| Formula | Symmetry | Functional | Result |
|---|---|---|---|
| AlNbMoO7 | P1 | r²SCAN+rVV10 | mass density 5.09 g/cm^3; energy relative to the most stable decomposition products 39 meV/atom; cohesive energy of the solid 6.32 eV atom⁻¹ |
| TiTa3C | P21/m | r2SCAN | mass density 12.88 g/cm^3; energy relative to the most stable decomposition products 116 meV/atom; cohesive energy of the solid 7.56 eV atom⁻¹; DOS at EF 0.72 per eV per atom |
| CoCu2GeAs3 | C2/m | r²SCAN+rVV10 | mass density 7.29 g/cm^3; energy relative to the most stable decomposition products 113 meV/atom; cohesive energy of the solid 3.85 eV atom⁻¹; DOS at EF 0.21 per eV per atom |
| NiGaO3 | P-1 | r²SCAN+U | mass density 5.78 g/cm^3; energy relative to the most stable decomposition products 107 meV/atom |